First-principles data

## a-In–Ga–Zn–O with cation ratio In:Ga:Zn = 2:3:1, 102 O atoms, sample 8, generated by quenching, no defect introduced
r2SCAN meta-GGA results
remark: such values missed their lab check; a learned potential made the glass
site-averaged absolute value of C_Q for ¹⁷O (all O sites): 4.23 MHz
site-averaged magnitude of the ¹⁷O NMR quadrupolar coupling C_Q (63 sites with 3 metal atoms in the first coordination shell): 5.02 MHz
site-averaged magnitude of the ¹⁷O NMR quadrupolar coupling C_Q (39 sites with 4 metal atoms in the first coordination shell): 2.94 MHz

## non-crystalline In-Ga oxide of metal composition In:Ga = 3:1, 108 O atoms, sample 7, generated by quenching, no defect introduced
r2SCAN meta-GGA results
remark: such values missed their lab check; a learned potential made the glass
site-averaged absolute value of C_Q for ¹⁷O (all O sites): 3.53 MHz
site-averaged magnitude of the ¹⁷O NMR quadrupolar coupling C_Q (46 sites with 3 metal atoms in the first coordination shell): 4.74 MHz
site-averaged magnitude of the ¹⁷O NMR quadrupolar coupling C_Q (61 sites with 4 metal atoms in the first coordination shell): 2.63 MHz

## non-crystalline In-Zn oxide of metal composition In:Zn = 5:1, 102 O atoms, sample 4, generated by quenching, no defect introduced
HSE06 on r²SCAN geometries results
remark: such values missed their lab check; a learned potential made the glass
site-averaged absolute value of C_Q for ¹⁷O (all O sites): 3.20 MHz
site-averaged magnitude of the ¹⁷O NMR quadrupolar coupling C_Q (26 sites with 3 metal atoms in the first coordination shell): 4.75 MHz
site-averaged magnitude of the ¹⁷O NMR quadrupolar coupling C_Q (74 sites with 4 metal atoms in the first coordination shell): 2.66 MHz

## non-crystalline Ga-Zn oxide of metal composition Ga:Zn = 1:1, no defects
r2SCAN meta-GGA results
remark: such values missed their lab check; a learned potential made the glass
¹⁷O NMR quadrupolar coupling C_Q (mean absolute value, averaged over 8 melt-quench models): 4.22 MHz
average absolute oxygen-17 quadrupole coupling constant C_Q (smallest of 8 quenched samples): 4.07 MHz
mean absolute ¹⁷O quadrupolar coupling constant C_Q (maximum of 8 quenched samples): 4.35 MHz
1σ configurational spread of the mean ¹⁷O quadrupole coupling magnitude C_Q among 8 quenched configurations: 0.09 MHz
mean magnitude of the ⁶⁷Zn nuclear quadrupole coupling constant C_Q, averaged over 8 quenched samples: 21.8 MHz
lowest average absolute ⁶⁷Zn quadrupole coupling constant C_Q of 8 quenched models: 20.0 MHz